Simulation summary

Calculations on SrHf(PO4)2 (C2/m) with r2SCAN meta-GGA yield a Pugh's ratio B/G of 1.55, a longitudinal speed of sound of 5.27 km/s, a transverse speed of sound of 3.10 km/s, an average acoustic velocity of 3.44 km/s, a θD of 426 K and a minimal lattice thermal conductivity (k_min) of 1.1 W m-1 K-1.
Calculations on KZnBe3F9 (P-6c2) with r2SCAN meta-GGA yield a Pugh's ratio B/G of 2.22, a longitudinal speed of sound of 5.51 km/s, a transverse speed of sound of 2.92 km/s, an average acoustic velocity of 3.27 km/s, a θD of 415 K and a minimal lattice thermal conductivity (k_min) of 1.2 W m-1 K-1.
With r2SCAN meta-GGA, we obtain for EuIn (P4/mmm) (remark: metallic, and in good metals electrons carry most of the heat) a Pugh's ratio B/G of 1.81, a longitudinal speed of sound of 2.99 km/s, a transverse speed of sound of 1.69 km/s, an average acoustic velocity of 1.88 km/s, a θD of 179 K and a minimal lattice thermal conductivity (k_min) of 0.36 W m-1 K-1.
Calculations on ZrNi4Au (F-43m) with r2SCAN meta-GGA (remark: metallic, and in good metals electrons carry most of the heat) yield a Pugh's ratio B/G of 2.11, a longitudinal speed of sound of 5.44 km/s, a transverse speed of sound of 2.93 km/s, an average acoustic velocity of 3.27 km/s, a θD of 415 K and a minimal lattice thermal conductivity (k_min) of 1.1 W m-1 K-1.